First-principles data

Compound	Space group	Method	Remark	Highest Γ-point phonon frequency [cm-1]
SrSi2	P-3m1, No. 164	PET-OMAD-S (machine-learned potential)	without LO-TO splitting	426
Sc4YN5	C2/m, No. 12	MACE-MPA-0 (machine-learned potential)	without LO-TO splitting	613
Ti3CN2	Immm	PET-OMat-S (machine-learned potential)	without LO-TO splitting	650
Zn2HfBa	P4/mmm, No. 123	DFT-PBE	without LO-TO splitting	149
Pt4SeS7	P3m1	PET-OMat-S+D3(BJ) (machine-learned potential)	without LO-TO splitting	347
TaSiC2	P3m1, No. 156	DFT-PBE	without LO-TO splitting	712
CuCoFe2	Pmmm, No. 47	SevenNet-0 (machine-learned potential)	doubtful: it relaxed to a cell whose proportions differ from the given one's by over 8%; without LO-TO splitting	244
Ga2In2Se3Te	Pm, No. 6	PET-MAD-S 1.6+D3(BJ) (machine-learned potential)	without LO-TO splitting	259